hexagonal Mg (10-11)/rhombohedral RbLaS2 (10-14) by r2SCAN+rVV10 -> minimum interfacial distance 2.56 Å, interface dipole barrier 1.55 eV
Fm-3m Pt(100) on Pm-3m Sc3InN(100) by r2SCAN+rVV10 -> W_sep 5.05 J m⁻², minimum interfacial distance 2.15 Å, work function of the film minus that of the substrate 2.44 eV
Fm-3m Al(111) on P-3m1 MgI2(0001) by r2SCAN+rVV10 with HSE06 band edges (remark: this method failed a lab check: a barrier's change between two metals on one substrate) -> Ec − EF at the interface 1.26 eV, EF − Ev at the interface 2.88 eV
single-layer HfSe2/TiS2 interface by r2SCAN+rVV10 -> unrelaxed work of adhesion 0.252 J m⁻², vertical distance between the monolayer and the surface 3.31 Å, contact work function 5.98 eV, sheet-induced vacuum level shift -0.166 eV
Ga2GeSe (I-42d) by HSE -> computed smallest valence-to-conduction band separation at the same k-point 1.28 eV, computed SOC-corrected band gap 1.18 eV
hexagonal LaSeF (0001)/cubic InP (111)A, coincidence cell 3 by r2SCAN+rVV10 -> W_sep 1.11 J m⁻², minimum interfacial distance 2.54 Å, interface dipole barrier 1.20 eV
film of rhombohedral As (0001) on γ-AgI (110) by r2SCAN+rVV10 with HSE06 band edges (remark: this method failed a lab check: a barrier's change between two metals on one substrate) -> Ec − EF at the interface 1.38 eV, EF − Ev at the interface 0.892 eV
hexagonal YCuO2 (10-10)/orthorhombic InGaN2 (110) [wurtzite (10-10)] by r2SCAN+rVV10 -> W_sep 1.36 J m⁻², minimum interfacial distance 1.85 Å, interface dipole barrier 0.145 eV